r2SCAN+rVV10 predicts that initially clean anatase TiO2(001) after adsorption of 7.0 HCl/nm² (surface unit cell of 1.28 nm²) (remark: a rebuilt layer, which a real surface needn't reach; from a provisional projection; the starting surface has a lower form) has a mean H-O ICOHP (added H bonded to 1 O) of -8.91 eV and a mean H-O bond order ICOBI (added H bonded to 1 O) of 0.72.